Formula & Symmetry & Case & Functional & Remark & Result \\
\hline
cubic GaMo4Se8 & - & neutral Mo on the Se site (Mo_Se) (4-fold site), 26-atom cell & PBE & doubtful & density of states within about 0.4 eV of the Fermi level 0.383 states/eV per atom \\
AlAgLi2 & F-43m & neutral missing Li atom (v_Li) (next to 4 Ag and 4 Li), 32-atom cell & r2SCAN & - & density of states within about 0.4 eV of the Fermi level 0.317 states/eV per atom \\
Zr2N & P42/mnm & P-for-N substitution (P_N), 1 in 8 & PBEsol & - & density of states within about 0.4 eV of the Fermi level 0.494 states/eV per atom \\
NiCoSi2 & Pmm2 & neutral missing Ni atom (v_Ni), 32-atom cell & MS2 & - & density of states within about 0.4 eV of the Fermi level 0.275 states/eV per atom; spin polarisation near the Fermi level -23.75 %; net spin moment of the cell 3.587 μB; largest spin moment on one atom 0.513 μB \\
SnZrSe3Te & P3m1 & - & rev-vdW-DF2 & - & density of states within about 0.4 eV of the Fermi level 0.181 states/eV per atom \\
ordered Zr0.5Ti0.5Si2 & Pmmn & - & LDA & - & density of states within about 0.4 eV of the Fermi level 0.261 states/eV per atom \\
FeReAs & P-62m & - & AM05 & - & density of states within about 0.4 eV of the Fermi level 0.824 states/eV per atom; spin polarisation near the Fermi level 2.72 %; largest spin moment on one atom 0.301 μB \\
Nb3ZrC4 & R-3m & P-for-C substitution (P_C) (next to 3 Nb and 3 Zr), 25% P & rev-vdW-DF2 & - & density of states within about 0.4 eV of the Fermi level 0.416 states/eV per atom \\